First-principles data

Q: What does the RPA on a reaction (on r2SCAN's orbitals) give for TiAs (P63/mmc) (reaction: uptake_H2)?
A: The energy released by reactive uptake of H2 in the random-phase approximation is 0.23 eV per molecule.

Q: What does the RPA on a reaction (on r2SCAN's orbitals) give for Nb8Ge (Fmmm)?
A: The energy released by reactive uptake of H2 in the random-phase approximation is 1.39 eV per molecule.

Task: estimate the the RPA on a reaction (on r2SCAN's orbitals) result for ScNi (Pm-3m, cubic).
Answer: energy released by reactive uptake of H2 in the random-phase approximation 1.62 eV per molecule